Within r2SCAN+rVV10, monoclinic Ag₂BeSiSeS₃ [Pc] is found to have a calculated density of 4.50 g/cm3, an energy relative to the most stable decomposition products of 38 meV per atom and a cohesive energy E_c of 3.97 eV per atom.

cubic Li₃SbTe₃ [P2₁3] was studied in r2SCAN+D4, where its enthalpy of formation equals -0.70 eV per atom.

tetragonal ordered CsMg₄Sb₀.₃₇₅As₂.₆₂₅ [P4mm] was studied in HSE06, where its calculated E_g (with SOC) equals 1.70 eV.

monoclinic Mg₃NiGa₃ [C2/m] was studied in r2SCAN, where its volume per atom equals 17.8 A^3/atom.

Within r2SCAN, tetragonal Ti₂Ta₃Nb₂S₂ [I4/mmm] is found to have a bulk modulus K of 77 GPa.

orthorhombic Zr₅AgIn₂ [Cmmm] was studied in r2SCAN, where its enthalpy of formation equals -0.23 eV per atom.

LaAl3Te6 [P4/ncc] was studied in r2SCAN+rVV10, where its calculated energy band gap equals 1.62 eV.

orthorhombic Si₅Se [Cmcm] was studied in r2SCAN+rVV10, where its volume per atom equals 21.4 A^3/atom.